| formula | case | method | remark | gain in potential energy (at 1.2 fs) [eV] | gain in potential energy (at 7.1 fs) [eV] | gain in potential energy (at 13.1 fs) [eV] | gain in potential energy (at 19.6 fs) [eV] | gain in potential energy (at 24.7 fs) [eV] | gain in potential energy (at 36.4 fs) [eV] |
|---|---|---|---|---|---|---|---|---|---|
| initially bare Si(100), with buckled dimers (p(2×2)), after adding 13.5 F per nm² | one impact of a neutral 25 eV Ar atom, incident along the normal, aimed at a point 0.1 Å from the highest Si atom, on a line that passes 1.30 Å from F 0.8 Å above the top and 1.50 Å from F 0.6 Å above the top, slab at 0 K, depths below the host's highest atom, negative above it | r²SCAN molecular dynamics | one trajectory, not a mean | -0.03 | 0.15 | 1.83 | 8.07 | 12.99 | 12.75 |